Simulation summary

When the metal atom (of those within 4 Å) whose 1s level changes most at an O vacancy (charge +2) in amorphous In-Ga-Zn-O (In:Ga:Zn = 2:3:1) is calculated with LAK ΔSCF on r²SCAN geometries (remark: not checked against measurements; a learned potential made the glass; without the cell's charged background, about 0.2 eV higher per unit of positive charge; some sites include a lasting rearrangement of the glass), the Ga 2p core-level shift (CLS) averaged over 6 Ga sites and referenced to the mean Ga binding energy in the defect-free film is 0.29 eV, the Ga 2p XPS binding-energy shift from the element's average in the defect-free film (lowest of 6 sites occupied by Ga) is -0.36 eV and the maximum ΔEB(Ga 2p) over 6 Ga-occupied sites, referenced to the mean for Ga in the defect-free film is 0.67 eV.

We ran PBEsol ΔSCF on r²SCAN geometries on a vacancy of Zn in InGaZnO4 (P2/m) (Ga and Zn ordered in rows, charge -2, atom: Ga with 5 O at 1.87 to 2.02 Å, 3.1 Å from the defect) (remark: such values missed their lab check, which had only other elements) and found that its Ga 2p binding energy shift with respect to the pristine bulk is -0.89 eV.

We ran LAK ΔSCF on r²SCAN geometries on a Ga atom (neighbours O at 1.88, 1.91, 1.92 and 2.04 Å; H at 1.74 Å; nearest metal Zn at 2.90 Å; 1.74 Å from the defect) at an O vacancy holding one H (charge +1; as H on metal; the missing O was bonded to 1 In, 1 Ga and 2 Zn; nearest metals Ga at 1.9 Å, Zn at 2.0 Å, In at 2.5 Å, Zn at 2.6 Å and Zn at 3.3 Å) in amorphous In-Ga-Zn oxide (In:Ga:Zn = 1:1:4) (remark: not checked against measurements; a learned potential made the glass; without the cell's charged background, about 0.2 eV higher per unit of positive charge) and found that its ΔEB(Ga 2p) with respect to the pristine-film Ga average is 0.34 eV.

We ran HSE06 ΔSCF on r²SCAN geometries on a Ga atom (neighbours O at 1.83, 1.87 and 1.94 Å; H at 1.56 Å; nearest metal Zn at 2.85 Å; 1.56 Å from the defect) at an O vacancy holding two H (charge 0; as two H on metals; the missing O was bonded to 3 Ga; nearest metals Ga at 1.6 Å, Ga at 2.2 Å, Ga at 3.1 Å, Zn at 3.2 Å and Ga at 3.3 Å) in amorphous gallium zinc oxide with an atomic Ga:Zn ratio of 2:1 (remark: not checked against measurements; a learned potential made the glass) and found that its ΔEB(Ga 2p) with respect to the pristine-film Ga average is 0.09 eV.

We ran HSE06 ΔSCF on r²SCAN geometries on a Ga atom (with a share of the trapped electrons; neighbours O at 1.86, 1.90, 1.91 and 1.99 Å; nearest metal In at 2.65 Å; 2.7 Å from the defect) at interstitial H (charge -1; as a hydroxyl; nearest metals Zn at 2.3 Å, In at 2.5 Å, Zn at 2.5 Å, In at 2.6 Å and Ga at 2.7 Å) in amorphous In-Ga-Zn-O (In:Ga:Zn = 2:1:2) (remark: not checked against measurements; a learned potential made the glass; it may ionize in a larger cell; metals trap two of the electrons, and in HSE06 such forms are almost never as stable as charge +1; includes a lasting rearrangement of the glass; without the cell's charged background, about 0.2 eV higher per unit of positive charge) and found that its ΔEB(Ga 2p) with respect to the pristine-film Ga average is -0.85 eV.

When a Ga atom (neighbours O at 1.81, 1.84 and 1.85 Å; H at 1.63 Å; nearest metal Zn at 2.79 Å; 1.63 Å from the defect) at an O vacancy holding one H (charge +1; as H on metal; the missing O was bonded to 1 In, 1 Ga and 1 Zn; nearest metals Ga at 1.8 Å, In at 2.1 Å, Zn at 2.4 Å, In at 3.2 Å and Zn at 3.3 Å) in amorphous In-Ga-Zn-O (In:Ga:Zn = 4:2:3) is calculated with LAK ΔSCF on r²SCAN geometries (remark: not checked against measurements; a learned potential made the glass; without the cell's charged background, about 0.2 eV higher per unit of positive charge), the ΔEB(Ga 2p) with respect to the pristine-film Ga average is 0.55 eV.

We ran r²SCAN ΔSCF on a Ga atom (with a share of the trapped electrons; neighbours O at 1.90, 1.91 and 1.96 Å; nearest metal Zn at 2.43 Å; 1.75 Å from the defect) at an O vacancy holding one H (charge -1; as H on metal; the missing O was bonded to 2 Ga and 1 Zn; nearest metals Zn at 1.2 Å, Ga at 1.8 Å, Ga at 2.2 Å, Zn at 3.1 Å and Zn at 3.6 Å) in amorphous In-Ga-Zn-O (In:Ga:Zn = 1:3:2) (remark: not checked against measurements; a learned potential made the glass; metals trap two of the electrons, and in HSE06 such forms are almost never as stable as charge +1; includes a lasting rearrangement of the glass; without the cell's charged background, about 0.2 eV higher per unit of positive charge) and found that its ΔEB(Ga 2p) with respect to the pristine-film Ga average is -0.45 eV.

When the Al–Ga complex (Al_Ga–Ga_i) in β-Ga2O3 (C2/m, monoclinic) (charge +3, on the Ga site with 4 O at 1.84 to 1.87 Å, atom: Ga with 4 O at 1.75 to 1.92 Å and 1 Ga at 2.61 Å, part of the defect) is calculated with HSE06 ΔSCF on r²SCAN geometries (remark: such values missed their lab check, which had only other elements), the Ga 2p core-level binding energy shift relative to the average over Ga sites in the perfect crystal is 1.79 eV.